Formula, Method, Remark, Minimum energy thermochemically required for the reaction at 0 K [eV]
electron-attachment-induced cleavage of vapor-phase RuHF3 into neutral RuF3 and the atomic hydrogen anion, PBE0-D3(BJ)//ωB97X-D3(BJ), not checked against measurements; a ground state's spin is unsure, 1.55